compound	space group	system	method	remark	result	measured
ordered GeTe<sub>0.75</sub>Se<sub>0.25</sub>	P3m1	-	r2SCAN	-	net spin moment 0.00 μ_B/atom	-
Cu<sub>2</sub>NS<sub>4</sub>	P2/m	-	r2SCAN+rVV10	-	mean atomic volume 17.6 Å³ per atom	-
Ca2Hf7O16	R-3	-	r2SCAN	-	crystal density 8.64 g/cm^3; decomposition energy ΔE<sub>d</sub> (compound minus competing phases) 3 meV/atom; E<sub>coh</sub> per atom 7.51 eV atom⁻¹	density = 8.346 g/cm³ (powder)
InTlCl<sub>2</sub> (001) surface	P4mm	-	r2SCAN+rVV10	-	specific surface energy 0.30 J m-2	-
YbPtInGa	Pnma	(001) surface	r2SCAN	on (001), next to Ga, In and Yb	adsorption energy ΔE<sub>ads</sub> of H<sub>2</sub> dissociated into neighboring fragments, calculated with r2SCAN -0.44 eV	-
Cu2ZnSnTeSe3	Cm	-	r2SCAN+rVV10	-	crystal density 5.83 g/cm^3; decomposition energy ΔE<sub>d</sub> (compound minus competing phases) 30 meV/atom; E<sub>coh</sub> per atom 3.40 eV atom⁻¹	-
V<sub>2</sub>PbCaO<sub>8</sub>	C2	-	r2SCAN	-	K<sub>0</sub> 100 GPa	-
CoMnGe	Ima2	-	r2SCAN	-	heat of formation -0.24 eV atom⁻¹	-
RuNdGeF	P4/nmm	-	r2SCAN	-	mean atomic volume 17.4 Å³ per atom	-
K2VSbSeS4	Pnma	-	an optimally tuned hybrid with spin-orbit coupling	-	calculated band gap E<sub>g</sub> 2.95 eV	-
TaHfAlN<sub>4</sub>	P4<sub>1</sub>22	-	r2SCAN	-	heat of formation -1.45 eV atom⁻¹	-
Ni2Zn3Si	Fd-3m	(100) surface	the study of adsorption in HSE06+D4 (starting from r2SCAN's structures)	-	adsorption energy of hydrogen from HSE06 with the D4 dispersion correction -0.58 eV; ΔE<sub>ads</sub>(CO) at the HSE06-D4 level -1.54 eV; HSE06-D4 adsorption energy of H relative to that of CO 0.96 eV	-
Mn4GeSi	P4mm	-	r2SCAN	-	crystal density 6.24 g/cm^3; E<sub>coh</sub> per atom 3.80 eV atom⁻¹; total DOS at the Fermi energy 0.398 per eV per atom	-
WTi<sub>2</sub>O<sub>7</sub>	C2/m	-	r2SCAN	-	net spin moment 0.00 μ_B/atom	-
Nb<sub>4</sub>Ge<sub>4</sub>Sb<sub>3</sub>Te	P4mm	-	r2SCAN	-	K<sub>0</sub> 126 GPa	-
CdSiN<sub>2</sub>	Pna2<sub>1</sub>	-	HSE06	-	calculated min. direct gap 3.35 eV; calculated electronic band gap E<sub>g</sub> with SOC included 2.80 eV	-
AlAg<sub>3</sub>Sb<sub>2</sub>S<sub>6</sub> (11-23) surface	R-3	-	r2SCAN+rVV10	-	specific surface energy 0.45 J m-2	-
RuBa<sub>2</sub>N<sub>4</sub> (101) surface	Pnma	-	r2SCAN+rVV10	-	specific surface energy 0.81 J m-2	-
AlGa<sub>3</sub>PtNi<sub>3</sub>	R3	-	RPA on RPBE's orbitals, for r2SCAN's lowest face	-	surface energy γ (RPA) 1.73 J m-2	-
Y2Mn2O7	Fd-3m	-	HSE06	-	calculated min. direct gap 2.71 eV	-
Ga<sub>2</sub>BeSiAs<sub>4</sub>	I-4	H in an interstitial position	the study of a defect (r2SCAN, against HSE06's band edges)	-	E<sub>f</sub>(defect) at E<sub>F</sub> = (E<sub>V</sub> + E<sub>C</sub>)/2 for the most favorable chemical potentials 2.05 eV	-
IrSc<sub>3</sub>O<sub>7</sub>	C222<sub>1</sub>	-	r2SCAN+rVV10	-	maximum magnetic moment on an individual atom 0.83 μB; μ<sub>0M</sub> 0.00 T; energy advantage of parallel spin alignment over the best alternative arrangement -25 meV per magnetic atom	-
Ag<sub>3</sub>Sr<sub>2</sub>AsO<sub>6</sub>	C2/m	-	HSE06	-	calculated band gap E<sub>g</sub> 2.25 eV	-
IrB	Cmcm	-	PBEsol	-	net spin moment 0.00 μ_B/atom	-